Computed values

Calculations on rhombohedral Ta2CSb2 [R-3m] with r2SCAN+D3(BJ) yield a unit-cell edge length a of 3.231 Å and a unit cell dimension c of 32.18 Å. Calculations on hafnon (hafnium(IV) silicate) with DD-r2SCANH yield a calculated maximum bandgap in the neighbourhood of the Fermi energy of 8.492 eV and a calculated energy gap between occupied and unoccupied states of 8.492 eV. In the lab, HfSiO4 (amorphous) shows a band gap of 6.0 eV. Calculations on monoclinic HgSbTeI (010) [Cm] (10.6 Å film) with revTPSS (remark: doubtful: it includes the strain energy of another functional's geometry) yield a surface energy of 0.29 J/m^2. Calculations on monoclinic Pb3Zn2S2Te3 [Cm] with hybrid DFT (HSE06) yield a unit-cell edge length a of 17.42 Å, a lattice constant b of 4.127 Å, a unit cell dimension c of 11.17 Å, a density of 6.244 g/cc, an average nearest-neighbor distance ⟨dNN⟩ of 2.643 Å and a conventional-cell β of 127.4 deg.